DFT results

formula  space group  case  theory  remark  result
ZrMoGe  Pnma  (010) surface, 7.1 Å film  WC  -  density of states within about 0.2 eV of the Fermi level 0.617 states/eV per atom
MoRuGe  P-6m2  (11-20) surface, 8.4 Å film  r2SCAN+D3(BJ)+SOC  -  density of states within about 0.2 eV of the Fermi level 0.821 states/eV per atom
trigonal intermetallic Ti2TaMo3(11-20) surface  P3m1  4.5 Å thin film  r2SCAN  -  density of states within about 0.2 eV of the Fermi level 1.653 states/eV per atom
tetragonal intermetallic Pt8Al(100) surface  I4/mmm  8.3 Å thin film  LDA  -  density of states within about 0.2 eV of the Fermi level 1.280 states/eV per atom
Sr3Ga4  Immm  (100) surface, 4.3 Å film  PBEsol  -  density of states within about 0.2 eV of the Fermi level 0.588 states/eV per atom
Y2CrMoCSi2  Cm  (010) surface, 5.6 Å film  HSE06  doubtful: the run may have ended in a false, metastable or unconverged electronic or spin state  density of states within about 0.2 eV of the Fermi level 0.324 states/eV per atom; spin polarisation near the Fermi level -0.50 %; largest spin moment on one atom 3.018 μB
4Hb-TaS2  -  two-dimensional crystal, 2-layer-thick film  rMS-RPBEl  -  density of states within about 0.2 eV of the Fermi level 0.592 states/eV per atom
hexagonal intermetallic TaAl(10-10) surface  P63/mmc  12.6 Å thin film  PBEsol  -  density of states within about 0.2 eV of the Fermi level 0.607 states/eV per atom
orthorhombic Mg2Y3Au2AgIn(110) surface  Amm2  3.8 Å thin film  r2SCAN+D3(BJ)-ATM+SOC  -  density of states within about 0.2 eV of the Fermi level 0.978 states/eV per atom
tetragonal intermetallic Zr2MnRh(110) surface  P4/mmm  6.8 Å thin film  HISS  doubtful  density of states within about 0.2 eV of the Fermi level 0.555 states/eV per atom
rhombohedral ordered Zr0.5Ti0.5C(11-20) surface  R-3m  8.0 Å thin film  r2SCAN+rVV10  -  density of states within about 0.2 eV of the Fermi level 0.373 states/eV per atom
L21 ZrNi2Ga  -  -  r2SCAN  -  density of states within about 0.2 eV of the Fermi level 0.762 states/eV per atom; mean Fermi velocity 3.331 10⁵ m/s
triclinic vanadium ruthenium oxide (VRuO3)  P-1  -  r2SCAN  -  density of states within about 0.2 eV of the Fermi level 0.334 states/eV per atom; spin polarisation near the Fermi level 96.03 %; largest spin moment on one atom 1.384 μB
rhombohedral intermetallic PdNi7(11-20) surface  R-3m  3.8 Å thin film  PBEsol  -  density of states within about 0.2 eV of the Fermi level 1.781 states/eV per atom; spin polarisation near the Fermi level -78.71 %; largest spin moment on one atom 0.868 μB
hcp Sn(0001) surface  P63/mmc  10.7 Å thin film  LDA+SOC  -  density of states within about 0.2 eV of the Fermi level 0.582 states/eV per atom
orthorhombic titanium ruthenium cobalt silicide (Ti2RuCoSi2)  Pmn21  (100) slab, 7.6 Å thin film  HSE06  -  density of states within about 0.2 eV of the Fermi level 0.446 states/eV per atom
monoclinic TiNbGe2Si2(100) surface  C2  4.3 Å thin film  PBEsol  -  density of states within about 0.2 eV of the Fermi level 0.516 states/eV per atom
rhombohedral scandium hafnium phosphide (ScHfP2)  R-3m  (10-10) slab, 4.2 Å thin film  optB88-vdW  -  density of states within about 0.2 eV of the Fermi level 0.512 states/eV per atom
rhombohedral intermetallic FeNi6(10-11) surface  R-3  8.2 Å thin film  HISS  -  density of states within about 0.2 eV of the Fermi level 0.229 states/eV per atom; spin polarisation near the Fermi level -18.54 %; largest spin moment on one atom 3.315 μB
tetragonal CaIr2SiGe(100) surface  P4/nmm  6.2 Å thin film  HSE06  -  density of states within about 0.2 eV of the Fermi level 0.383 states/eV per atom
rhombohedral yttrium silver aluminum germanide (YAgAl4Ge2)  R-3m  -  EV93  -  density of states within about 0.2 eV of the Fermi level 0.200 states/eV per atom
RuRh2Pd  P4/mmm  -  PBEsol  -  density of states within about 0.2 eV of the Fermi level 1.135 states/eV per atom; mean Fermi velocity 4.401 10⁵ m/s; shear modulus (Hill average) 148.5 GPa; Young's modulus (Hill average) 377.7 GPa; elastic constant C11 530.1 GPa; elastic constant C12 113.5 GPa
RuB  P-6m2  (11-20) surface, 8.5 Å film  HSE06  -  density of states within about 0.2 eV of the Fermi level 0.235 states/eV per atom
orthorhombic intermetallic TiTaMo4  Cmmm  -  v2-sregTM  -  density of states within about 0.2 eV of the Fermi level 0.585 states/eV per atom